Rh4Cu15Au (P4/mmm) by r2SCAN => nearest neighbours (Cu–Cu) 2.57 Å, nearest neighbours (Rh–Cu) 2.57 Å, nearest neighbours (Cu–Au) 2.59 Å